Simulation summary

pristine (001) facet of m-HfO2, Mo atom (bonded to 2 O and 2 Cl, and to 2 O of the surface) of intact adsorbed MoO2Cl2, adsorption density 0.95 nm⁻² / r2SCAN+rVV10 (remark: the surface is metastable, as it has a lower form; partly dissociated, with a bond stretched by over 18%; at best metastable, as a reacted form is lower; a bond of the surface opens) / smallest bonded Mo–O distance: 1.67 Å / longest Mo–O bond length: 1.82 Å / smallest bonded Mo–Cl distance: 2.28 Å / longest Mo–Cl bond length: 2.67 Å / shortest adsorbate–surface Mo–O distance: 1.92 Å / Mo-O bond length to surface (max): 2.19 Å